Calculated properties

Compound; Space group; Method; Remark; Mixing energy relative to ZrO2 and TiO2 in the P42/nmc structure [meV/atom]
tetragonal ZrTiO4; I41/a; PBEsol; doubtful: it includes the strain energy of another functional's geometry; -57.67
tetragonal ZrTi3O8; I-42m; rigid-ion Morse (force field); doubtful: the cell and its end members may not have kept one structure; 71.84